DFT results

Task: estimate the HSE06+D3 result for CsSiBr3 (R3m).
Answer: calculated direct gap Eg^dir 1.48 eV, calculated band gap with SOC 1.47 eV, mass per unit volume 3.96 g/cm³ and energy relative to competing phases 132 meV/atom

Q: What does DFT (r2SCAN) give for Ti₁₄Zr₂ScAuCd₁₄O₄₈ (R3)?
A: The shear modulus is 51 GPa and the Young's modulus of elasticity is 139 GPa.

Task: estimate the DFT (r2SCAN) result for the (116) surface of HfNi3 (I4/mmm) (no spin).
Answer: E_surf 2.3 J m⁻²

Task: estimate the r2SCAN+rVV10 result for Ta₂Sn₂O₇ (C2/c).
Answer: total magnetic moment per atom 0.0 μB per atom

Task: estimate the r2SCAN+rVV10 result for CaSr₂F₆ (P3₁12).
Answer: shear modulus 38 GPa and Young's modulus of elasticity 98 GPa

Task: estimate the r2SCAN+rVV10 result for La₃NTe₃(001) (Cmce).
Answer: E_surf 0.5 J m⁻²

Task: estimate the DFT (r2SCAN) result for Ga₆Fe₆Hf (Immm) (elements: metals).
Answer: formation energy E_f of the most favorable swap defect between two different elements 0.85 eV

Task: estimate the r2SCAN+rVV10 result for Ba₃K₂F₈ (P3̄m1).
Answer: shear modulus 18 GPa and Young's modulus of elasticity 49 GPa

Q: What does G0W0 with spin-orbit coupling give for Sc₂O₂Te (I4/mmm)?
A: The calculated energy band gap is 1.1 eV.

Q: What does DFT (r2SCAN) give for ReMo₅ (P2₁/m)?
A: The mass per unit volume is 11.90 g/cm³, the energy relative to competing phases is 37 meV/atom, the cohesive energy per atom is 5.92 eV per atom and the electronic density of states at the Fermi level N(EF) is 0.74 per eV per atom.

Q: What does DFT (r2SCAN) give for Ti₆AlO₃(011̄2) (P3̄m1)?
A: The E_surf is 1.7 J m⁻².

Q: What does DFT (r2SCAN) give for Zn₄Er₃Si₄ (P3̄m1) (remark: 4f moments left out)?
A: The total magnetic moment per atom is 0.0 μB per atom.